Q: What does PBEsol on rescaled r2SCAN geometries give for cleavage along a (0001) plane doped with Rh at Ru sites in Ru (ruthenium) (space group P6_3/mmc) (Γ_Rh = 3.95 nm⁻² (1 per 4 primitive 2D cells), cell charge q = 0, cleaved between atomic planes spaced by 2.13 Å) (remark: the same calculation in r2SCAN missed its lab check)?
A: The change in relaxed cleavage energy per rhodium atom (energy of segregation from the crystal to the cleaved surface, negative means embrittlement) is -0.34 eV and the relative change in relaxed cleavage energy compared with the pristine crystal is -3.6 %.